tetragonal LaRh2GaSi (space group No. 129)
functional: r²SCAN
avg. Bader charge (La): 1.59 e
avg. Bader charge (Rh): -1.08 e
avg. Bader charge (Ga): 0.18 e
avg. Bader charge (Si): 0.38 e

triclinic C10H12N2O2S (space group No. 2)
functional: r2SCAN + SOC
r2SCAN band gap with spin-orbit coupling: 3.50 eV

monoclinic Sc6PtAs2S3 (space group No. 12)
functional: r²SCAN
mean atomic volume: 19.1 Å³/atom

Ca6Ga2O (space group P21/c)
functional: r²SCAN
remark: metallic, and in good metals electrons carry most of the heat
ratio of bulk modulus to shear modulus: 1.76
longitudinal acoustic velocity: 4.36 km s⁻¹
S-wave velocity VS: 2.48 km s⁻¹
mean sound velocity vm: 2.75 km s⁻¹
ΘD: 275 K
minimum phonon thermal conductivity: 0.58 W/(m·K)

trigonal CuGaTe2 (space group No. 156)
functional: HSE06
computed band gap with SOC: 0.00 eV
observed: CuGaTe2 (chalcopyrite, I-42d): band gap 1.2 eV (300 K)

cubic FeZn7 (space group No. 225)
functional: r²SCAN
Vzz(Fe): 0.00 ×10²¹ V/m²

tetragonal La2Pd3AgSi4 (space group No. 115)
functional: r²SCAN
mean atomic volume: 18.7 Å³/atom

monoclinic Cs2NaAu2 (space group No. 15)
functional: r²SCAN
Vzz(Cs): 7.80 ×10²¹ V/m²
EFG asymmetry parameter η at the Cs site: 0.63
magnitude of e²qQ/h at the Cs site: 0.647 MHz
frequency of the uppermost Cs NQR line: 0.133 MHz
Vzz(Na): 0.85 ×10²¹ V/m²
EFG asymmetry parameter η at the Na site: 0.99

triclinic CuPdCl4 (space group No. 2)
functional: r2SCAN+rVV10
distance to the convex hull: 15 meV/atom
E_coh: 3.05 eV atom⁻¹
density: 3.91 g cm⁻³

monoclinic C2H2BNF4 (space group No. 4)
functional: r2SCAN+rVV10 shifted to the HSE06 gap
principal refractive index at 589 nm (axis inclined 12° to c): 1.40
index of refraction along b at a wavelength of 589 nm: 1.51
index of refraction at 16° to the a-axis for a wavelength of 589 nm: 1.52

monoclinic Ba3Mg2Bi2Sb2 (space group No. 12)
functional: r2SCAN+rVV10
interband imaginary permittivity ε″ at 3 eV: 16
interband imaginary permittivity ε″ at 5 eV: 7.3

empressite (AgTe)
functional: r2SCAN+rVV10
DOS effective mass md* of the conduction band: 0.28 m₀
300 K effective density of conduction-band states NC: 3.7e+18 cm⁻³
spacing of the two lowest CBs: 0.40 eV
hole effective mass: 1.1 m₀
hole DOS effective mass: 2.1 m₀
effective valence band density of states (300 K): 7.7e+19 cm⁻³

Mn2InO5 (space group Pbam)
functional: r2SCAN+U
occupation n_2p per O atom: 5.0
mean energy of the filled oxygen 2p states measured from the valence band edge: -3.30 eV

rhombohedral Li3Tl3MnCl8 (space group No. 166)
functional: r2SCAN+U+rVV10
CBM effective mass: 0.44 m₀

monoclinic RaGdAgS3 (space group No. 12)
functional: r2SCAN+rVV10
energy separation to the next valence band of the same spin: 0.39 eV

monoclinic La4BiAsSe2 (space group No. 10)
functional: r2SCAN+rVV10
real permittivity ε′ at 633 nm: 7.7
imaginary relative permittivity (2nk) at 633 nm: 4.1

HfRhPtAu (space group I-4m2)
functional: r²SCAN
Vzz(Hf): -9.18 ×10²¹ V/m²
EFG asymmetry parameter η at the Hf site: 0.00
magnitude of e²qQ/h at the Hf site: 748 MHz
frequency of the uppermost Hf NQR line: 160 MHz
Vzz(Rh): 5.88 ×10²¹ V/m²
EFG asymmetry parameter η at the Rh site: 0.00

NpRh2Ge2 (space group I4/mmm)
functional: r²SCAN
absolute local spin moment on Np including SOC: 3.63 μ_B
total spin magnetization with SOC: 4.01 μB per formula unit

tetragonal La2Zn7Ge (space group No. 115)
functional: r²SCAN
remark: metallic, and in good metals electrons carry most of the heat
ratio of bulk modulus to shear modulus: 2.04
longitudinal acoustic velocity: 4.30 km s⁻¹
S-wave velocity VS: 2.34 km s⁻¹
mean sound velocity vm: 2.61 km s⁻¹
ΘD: 290 K
minimum phonon thermal conductivity: 0.69 W/(m·K)

monoclinic La6CN2F3 (space group No. 12)
functional: r²SCAN
σ_abs/V for a small spherical nanoparticle in water at λ = 400–700 nm: 33 μm²/μm³
σ_abs/V for a small spherical nanoparticle in water at λ = 700–1350 nm: 11 μm²/μm³

tetragonal Pt12Sn3Bi (space group No. 123)
functional: r²SCAN
avg. Bader charge (Pt): -0.40 e
avg. Bader charge (Sn): 1.25 e
avg. Bader charge (Bi): 1.04 e

orthorhombic Ba5Sn2Sb6 (space group No. 55)
functional: r2SCAN+rVV10
DOS at EF with SOC: 0.013 per eV per atom

defect chalcopyrite HgGa2S4 (space group I-4)
functional: HSE06
computed band gap Eg: 2.66 eV
observed: band gap 2.84 eV (300 K, same data interpreted as direct gap, unpolarized, optical measurements)

orthorhombic TlTeF5 (space group No. 62)
functional: r2SCAN+rVV10 shifted to the HSE06 gap
RI at 589 nm (along a): 1.73
index of refraction along b at a wavelength of 589 nm: 1.79
refractive index at 589 nm for light polarized along c: 1.74

trigonal K2Pt(OH)6 (space group No. 147)
functional: r2SCAN+rVV10 shifted to the HSE06 gap
long-wavelength limit of the optical refractive index n∞: 1.74
high-frequency dielectric constant: 3.01
refractive index at 589 nm: 1.76
long-wavelength refractive-index anisotropy: 0.046
Δn(589 nm): 0.050
Abbe value: 38

LiRaPo2 (space group P4/nmm)
functional: HSE06
computed band gap Eg: 0.00 eV

monoclinic KCrV2O7 (space group No. 13)
functional: r2SCAN+U
formation enthalpy: -2.39 eV atom⁻¹

tetragonal SrYZn2 (space group No. 123)
functional: r²SCAN
(ρλ)_max (worst transport axis): 47.0 ×10⁻¹⁶ Ω m²

Ti4BBi2 (space group I4/m)
functional: r²SCAN
bulk modulus B0: 85 GPa

monoclinic Zr5S8 (space group No. 12)
functional: r²SCAN
elastic constant C44: 46.8 GPa
elastic constant C55: 41.1 GPa
elastic constant C66: 38.7 GPa
elastic constant C15: 2.1 GPa
elastic constant C25: -6.6 GPa
elastic constant C35: 4.6 GPa

monoclinic Sc8MgAg2 (space group No. 12)
functional: r²SCAN
mean atomic volume: 22.9 Å³/atom

monoclinic K3Pm2DyTe6 (space group No. 12)
functional: HSE06
remark: 4f levels left out
computed lowest direct bandgap: 2.50 eV
computed band gap with SOC: 1.58 eV
computed minimum direct band gap with spin-orbit coupling: 2.38 eV